crystal; symmetry; system; method; DMFT-calculated reflectivity R at λ = 633 nm [%]; DMFT-calculated linear absorption coefficient for 633 nm light [per μm]; DMFT absorption onset (α = 5 μm⁻¹) in the insulating state [eV]; DMFT solar absorptance of an insulating film 200 nm thick [%]
cobalt gallium rhodium sulfide Co₂GaRh₃S₈; R3̄m, rhombohedral; double counting: following, bands: r2scan, kelvin: 600, wavelength: 633; r2SCAN+DMFT at 600 K with no U on the anions; 38; 23.8; 1.0; 86
titanium niobium oxide TiNbO₄; Pc, monoclinic; double counting: following, bands: r2scan, kelvin: 600, wavelength: 633; r2SCAN+DMFT at 600 K with no U on the anions; 16; 6.3; 1.1; 59